First-principles data

DD-PBE0 run on Cl_O defect in a-In-Zn-O (In/Zn = 1/5), O site originally coordinated by three In at 2.04, 2.08 and 2.13 Å, Fermi level at the CBM, relative to ½Cl2 and ½O2 (remark: a learned potential made the glass; not checked against measurements; one site in one model) finished: formation energy (charge +1) = 1.31 eV
HISS run on V_Al near the Al0.5Ga0.5N/GaN(0001) interface, with the Al0.5Ga0.5N pseudomorphic, 4.1 Å into the Al0.5Ga0.5N from interface 1, the Ga face, (0001), of GaN against Al0.5Ga0.5N, at a site bonded to 4 N, Fermi level at the VBM of GaN, against fcc Al (remark: one site in one model; the defect moves or rebonds away from this site; a hybrid's energy for a metal is a doubtful reference; not checked against measurements) finished: formation energy (charge +2) = 8.05 eV
r2SCAN run on missing C atom near the SiO2/4H-SiC(1-100) interface, 3.8 Å into the 4H-SiC from interface 2, at a site bonded to 4 Si, Fermi level at the VBM of 4H-SiC, against graphite (remark: one site in one model; not checked against measurements) finished: formation energy (charge +2) = 2.44 eV, formation energy (charge +1) = 3.42 eV, formation energy (charge 0) = 4.66 eV, formation energy (charge -1) = 6.91 eV, formation energy (charge -2) = 9.22 eV
HSE06 (relaxed in HSE06) run on N_O defect in a-Ga-Zn-O (Ga/Zn = 5/1), O site, d(O–Ga) = 1.81, 1.92 Å and d(O–Zn) = 2.02 Å in the pristine structure, EF = E_CBM, chemical potentials from ½N2 and ½O2 (remark: a learned potential made the glass; not checked against measurements, and a related check on crystals missed; one site in one model) finished: formation energy (charge +1) = 6.04 eV, formation energy (charge 0) = 4.48 eV, formation energy (charge -1) = 2.94 eV
rev-vdW-DF2 run on CH2N(CH2)CH2 adsorbed on Al/Cu-terminated η2-CuAl(001) (axes b < c < a) (remark: this method missed its lab check) finished: formation energy (against CH4(g), NH3(g) and H2(g)) = 2.67 eV
optB88-vdW//rev-vdW-DF2 run on NH2* on Rh(211) with C5H5 preadsorbed at 1.7 nm⁻², lateral cell area: 1.78 nm² (remark: the same calculation in rev-vdW-DF2 missed its lab check on clean surfaces; the search may have missed a lower arrangement of the layer) finished: formation energy (against NH3(g) and H2(g)) = -0.92 eV
HISS run on interstitial O in amorphous InGaZnO4 of low density (5.24 g/cm³), at a site where it rests at charge 0 as a peroxide ion, with O bonded to Zn at 1.96 Å, Zn at 2.10 Å, In at 2.23 Å, and O bonded to Zn at 2.01 Å, In at 2.32 Å, Fermi level at the conduction band minimum, against ½O2 (remark: a learned potential made the glass; not checked against measurements, and a related check on crystals missed; one site in one model; a lower form exists) finished: formation energy (charge -2) = -1.92 eV
rev-vdW-DF2 run on adsorbed CC(O)CO on Ir(100) (remark: this method missed its lab check) finished: formation energy (against CH4(g), H2O(g) and H2(g)) = 4.44 eV
HSE06 run on interstitial O near the interface of Al2O3 on cation-terminated In0.5Ga0.5As(001), 6.0 Å into the In0.5Ga0.5As from interface 2, the lower cation-terminated (001) face of In0.5Ga0.5As against Al2O3, bonded to 1 As + 1 Ga + 1 In at charge +2, bonded to 2 Ga + 2 In at charge -2, Fermi level at the VBM of In0.5Ga0.5As, against O2 molecules (remark: one site in one model; not checked against measurements) finished: formation energy (charge 0) = -1.09 eV
r²SCAN+rVV10//rev-vdW-DF2 run on SiHI2 adsorbed on a silicon-terminated TaSi2(10-12) slab precovered with 6.5 iodine atoms per nm², lateral cell area: 1.53 nm² (remark: the same calculation in rev-vdW-DF2 missed its lab check on clean surfaces; the surface itself rearranges; the layer rearranges into a higher form than its reference, and a lower one may exist; the search may have missed a lower arrangement of the layer) finished: formation energy (against HI(g), SiH4(g) and H2(g)) = -1.13 eV
r²SCAN+rVV10//rev-vdW-DF2 run on adsorbed AlI2 on the Al-terminated ZrAl3(110) slab in the D0₂₃ structure (remark: the same calculation in rev-vdW-DF2 missed its lab check; some starts fell apart, so it may be short-lived) finished: formation energy (against Al(s), HI(g) and H2(g)) = -3.69 eV
RPBE//rev-vdW-DF2 run on atomic H adsorbed on Ru(10-15) precovered with 1.2 cymene per nm², 1.69 nm² cell, cymene: p-cymene (remark: the same calculation in rev-vdW-DF2 missed its lab check on clean surfaces) finished: formation energy (against H2(g)) = -0.74 eV
r2SCAN run on interstitial In near the a-HfO2/a-In3GaZn2O8 interface, 1.0 Å into the amorphous HfO2 from interface 1, bonded to 4 O at charge +3, bonded to 1 In + 3 O at charge +1, Fermi level at the VBM of amorphous In3GaZn2O8, against tetragonal In (remark: one site in one model; includes a wider rearrangement of the stack; not converged with the cell's size; not checked against measurements) finished: formation energy (charge +3) = -2.99 eV, formation energy (charge +2) = -1.90 eV
r²SCAN+rVV10//rev-vdW-DF2 run on Pt(CO) adsorbed on a PtSi(011) slab (axes b < a < c), Si-terminated and precovered with 5.1 Cl per nm², lateral cell area: 1.58 nm² (remark: the same calculation in rev-vdW-DF2 missed its lab check on clean surfaces; the surface itself rearranges) finished: formation energy (against Pt(s), CH4(g), H2O(g) and H2(g)) = 2.10 eV, change in adsorption energy from the clean surface (positive if weaker) = 0.81 eV
r2SCAN run on N_O near the a-SiO2/a-InGaZnO4 interface, 0.3 Å into the amorphous SiO2 from interface 1, at a site bonded to 1 In + 1 Si + 1 Zn, Fermi level at the VBM of amorphous InGaZnO4, against N2 molecules and O2 molecules (remark: one site in one model; includes a wider rearrangement of the stack; not converged with the cell's size; not checked against measurements) finished: formation energy (charge +3) = 2.12 eV, formation energy (charge +2) = 3.25 eV, formation energy (charge -1) = 6.09 eV
RPBE//rev-vdW-DF2 run on CH2NCHCH surface species on a Ni2Al3(10-11) slab with aluminum termination (remark: the same calculation in rev-vdW-DF2 missed its lab check) finished: formation energy (against CH4(g), NH3(g) and H2(g)) = 3.64 eV
r²SCAN+rVV10 run on an N vacancy near the interface of h-BN on monolayer WSe2, 5.1 Å into the h-BN from interface 1, at a site bonded to 3 B, Fermi level at the VBM of monolayer WSe2, against N2 molecules (remark: one site in one model; includes a wider rearrangement of the stack; not checked against measurements) finished: formation energy (charge +1) = 6.49 eV
rev-vdW-DF2 run on CH on nickel-terminated δ-Ni2Si(100) (axes b < a < c) with a pre-existing silicon coverage of 15.3 atoms per nm², lateral cell area: 1.05 nm² (remark: this method missed its lab check on clean surfaces) finished: formation energy (against CH4(g) and H2(g)) = 0.50 eV, change in adsorption energy from the clean surface (positive if weaker) = -1.05 eV
rev-vdW-DF2 run on Co(CH3CH(CH3)NC(CH2)NCH(CH3)CH3) adsorbed at the Co/Si-terminated (110) face of CoSi2 (remark: this method missed its lab check) finished: formation energy (against Co(s), CH4(g), NH3(g) and H2(g)) = 5.00 eV
HISS run on H_i near the o-HfO2(100)/a-SiO2 interface, 2.8 Å into the amorphous SiO2 from interface 2, bonded to 1 O at charge +1, bonded to 1 Hf + 1 Si at charge -1, Fermi level at the VBM of orthorhombic HfO2, against H2 molecules (remark: one site in one model; not checked against measurements) finished: formation energy (charge 0) = 2.26 eV
rev-vdW-DF2 run on SiH3SiHSiH3 adsorbed on Ni/Si-terminated NiSi(111) precovered with 6.9 Cl per nm², 1.16 nm² cell (remark: this method missed its lab check on clean surfaces) finished: formation energy (against SiH4(g) and H2(g)) = -0.47 eV, change in adsorption energy from the clean surface (positive if weaker) = 0.70 eV
r2SCAN run on interstitial F in amorphous In-Ga oxide (In:Ga = 1:1), at a site where it rests at charge -1 as a fluoride ion, with F bonded to Ga at 2.00 Å, Ga at 2.13 Å, In at 2.31 Å, Fermi level at the conduction band minimum, against ½F2 (remark: a learned potential made the glass; not checked against measurements; one site in one model; includes a lasting rearrangement of the glass) finished: formation energy (charge -1) = -3.08 eV
optB88-vdW//rev-vdW-DF2 run on C2H5 on CO/Mo(110) at a precoverage of 10.7 CO/nm², lateral cell area: 1.12 nm² (remark: the same calculation in rev-vdW-DF2 missed its lab check on clean surfaces) finished: formation energy (against CH4(g) and H2(g)) = 1.66 eV, change in adsorption energy from the clean surface (positive if weaker) = 1.17 eV
DD-PBE0 run on one H sitting in an O vacancy of amorphous In-Si oxide having In:Si = 14:1, mean over sites, Fermi level at the conduction band minimum, against ½O2 and ½H2 (remark: a learned potential made the glass; not checked against measurements; some of its traps are shallow in r2SCAN, and may ionise in a larger cell; at some sites another trap is over 1 eV lower) finished: formation energy (charge -1) = 4.60 eV